With r2SCAN, we obtain for Cs2MgZn3F12 [R-3m] a Drude plasma frequency of 1.25 eV, a √⟨v_F²⟩ of 1.82 ×10⁵ m/s, a product of electrical resistivity ρ and carrier mean free path λ of 62.1 ×10⁻¹⁶ Ω m², a smallest intraband plasma frequency of 0.83 eV, a maximum plasma energy ħω_p of 1.42 eV and a resistivity–mean free path product along the best axis of 50.0 ×10⁻¹⁶ Ω m². With r2SCAN, we obtain for Ru5Rh [Amm2] an unscreened Drude ħω_p of 7.08 eV, a minimum Drude plasma frequency over polarization directions of 5.97 eV, a lowest plasmon energy of 10.56 eV, a −ε1/ε2 at 633 nm of 0.01, a solar-weighted absorptance of an optically thick sample of 26 % and a light transmittance τv of a 10 nm layer of 6 %.